Simulation summary

formula  space group  theory  theoretical density [g/cc]  E_hull (compound itself excluded from the hull) [meV/atom]  E_coh [eV/atom]  Fermi-level density of states [per eV per atom]
tetragonal Ba₅Si₃  I4/mcm  DFT (PBE)  4.28  13  3.24  0.47